Computed values

## Sr₃In₇Ga₄ [P1̄, no. 2], substitutional cadmium on the indium site (5-fold site), site fraction 1/14
HISS results
N(E) within ~0.4 eV of EF: 0.298 states/eV per atom

## BaAuGe [P6₃/mmc, no. 194], substitutional rubidium on the barium site, doped with 12.5% rubidium
r²SCAN+SOC results
N(E) within ~0.4 eV of EF: 0.646 states/eV per atom